Simulation summary

compound	symmetry	theory	near-Fermi-level density of states (DOS, window half-width ≈ 0.4 eV) [states/eV per atom]	arithmetic mean of the Voigt and Reuss shear moduli [GPa]	Hill Young's modulus E$_{H}$ [GPa]	C$_{11}$ [GPa]	C$_{12}$ [GPa]	C$_{13}$ [GPa]
SrZn$_{4}$Ge$_{3}$	P4/mmm	PBEsol	0.225	23.26	62.53	90.14	54.37	53.15